First-principles data

a-HfO2 slab with 6.7 surface OH per nm², reaction MoO2Cl2 → MoO2Cl* + Cl* at a full inhibitor layer of (dimethylamino)trimethylsilane (bound by SiMe3(NMe2) + H* → SiC3H9* + C2H7N; 2.5 per nm²), less one molecule per cell,, A = 1.19 nm², P = 10 Pa
functional: transition-state theory on HSE06-D3(BJ)//r²SCAN+rVV10
remark: not checked against measurements; from a constrained structure, not a true saddle; one patch of a glass that a learned potential made; the product can fall back, so it assumes a further step that takes 1 s; with estimated vibrations
log10 of the net rate per site in s⁻¹, ignoring competing reactions (250 °C): 2.3
log10 of the net rate per site in s⁻¹, ignoring competing reactions (400 °C): 0.4
log10 of the net rate per site in s⁻¹, ignoring competing reactions (550 °C): -2.1

monoclinic IGZO (InGaZnO4) (P2/m), F at an interstitial site adjacent to a Sn-for-Ga substitution, Ga and Zn ordered in rows, charge +1, spin 1/2, about Cs symmetry, nucleus: O with 2 Ga at 1.81 to 2.01 Å, with the most spin
functional: PBEsol on HSE06 geometries
isotropic ¹⁷O hyperfine coupling a: -21.7 MHz
axial ¹⁷O hyperfine coupling b (A∥ = a + 2b): -73.3 MHz
quadrupole coupling eQVzz/h of ¹⁷O: -6.02 MHz
net spin on the atom (in its Voronoi cell): 0.460 electrons

uncovered (110) face of molybdenum, surface Mo atom (bonded to H and 10 Mo, and to Si of the adsorbate; 0.1 Å above the adsorbate-free surface's top heavy atom; one of 2 alike) beside intact adsorbed SiH3(NiPr2), adsorbed at an areal density of 0.89/nm²
functional: PBEsol ΔSCF on r²SCAN+rVV10 geometries
remark: its lab check passed, but had no case like this; at best metastable, as a reacted form is lower
core-level Mo 3d5/2 binding energy (from the Fermi level, calibrated to one measured line): 227.63 eV
core-level Mo 3d5/2 binding-energy shift (relative to the substrate's own line): -0.27 eV

a-SiO2 slab with 4.1 surface OH per nm², reaction [C4H9O3P]H* + RuO4 → [C4H9O3P]ORuO2(OH)* at a full inhibitor layer of butylphosphonic acid (bound by BuPO3H2 + OH* → PC4H10O3* + H2O; 3.4 per nm²), less one molecule per cell,, 1.45 nm² periodic slab model
functional: r²SCAN+rVV10
remark: one patch of a glass that a learned potential made; the slab has a lower form
reacting H-O distance at the transition state: 1.12 Å
reacting C-O distance at the transition state: 2.47 Å
reacting C-H distance at the transition state: 1.49 Å

reaction H2* → 2 H* on Ru(0001) precovered with 2.5 chd per nm², 1.59 nm² cell, chd: 1,3-cyclohexadiene
functional: r²SCAN+rVV10//rev-vdW-DF2
remark: not checked against measurements; an adsorbed state may be short-lived
reaction energy (each species adsorbed separately): -0.77 eV

surface-fluorinated α-Al2O3(0001), 10.2 F nm⁻², reaction Al(acac)* + F* + Hacac(g) → Al(acac)2* + HF(g) at a top Al atom (originally bonded to 3 F and 3 O), on a reconstructed surface, cell area 1.37 nm²
functional: rev-vdW-DF2//r²SCAN+rVV10
remark: not checked against measurements; crowded by its periodic images; the starting site has a lower form; the surface has many rebuilt forms, and lower ones may exist
reaction energy of the ligand's uptake: -0.43 eV